Computed values

Au2AgZn [P4/mmm] / HSE06 / average DOS within approximately ±0.4 eV of the Fermi level 0.223 states/eV per atom
monoclinic BaCa2Mg9 [C2/m, no. 12] / r²SCAN / average DOS within approximately ±0.4 eV of the Fermi level 0.588 states/eV per atom
rhombohedral perovskite LaCuO3 / r²SCAN+SOC / average DOS within approximately ±0.4 eV of the Fermi level 0.238 states/eV per atom
LaRh6Si3Sb [P-6m2], neutral Rh vacancy (4-fold site), 33-atom cell / TPSS / average DOS within approximately ±0.4 eV of the Fermi level 0.426 states/eV per atom
cubic U4Re7Si6 [Im-3m, no. 229], Si_i⁰, periodic cell with 34 atoms / HSE06 / average DOS within approximately ±0.4 eV of the Fermi level 0.462 states/eV per atom
rhombohedral Sc4Ag2ZnAl [R-3m, no. 166], Ag_Sc⁰ (14-fold site), periodic cell with 32 atoms / PBEsol / average DOS within approximately ±0.4 eV of the Fermi level 0.866 states/eV per atom
orthorhombic Y7Au2Te2 [Imm2, no. 44], v_Te⁰ (8-fold site), periodic cell with 33 atoms / TM / average DOS within approximately ±0.4 eV of the Fermi level 1.004 states/eV per atom
ZrTi2NbN4 [P4mm], Hf substituting for Ti (site 1 of 2), 1 in 8 / r²SCAN / average DOS within approximately ±0.4 eV of the Fermi level 0.423 states/eV per atom
rhombohedral HfZrCS [R3m, no. 160], Zr_Hf⁰, periodic cell with 28 atoms / PBEsol (remark: doubtful) / average DOS within approximately ±0.4 eV of the Fermi level 0.169 states/eV per atom
Ir2Rh9Pt [P4/mmm], Pd substituting for Pt, 1 in 4 / HSEsol / average DOS within approximately ±0.4 eV of the Fermi level 0.913 states/eV per atom
monoclinic Au7AgSn2Sb2 [C2/m, no. 12] / r²SCAN / average DOS within approximately ±0.4 eV of the Fermi level 0.355 states/eV per atom
tetragonal PtIn5 [I4/mcm, no. 140] / r²SCAN / average DOS within approximately ±0.4 eV of the Fermi level 0.251 states/eV per atom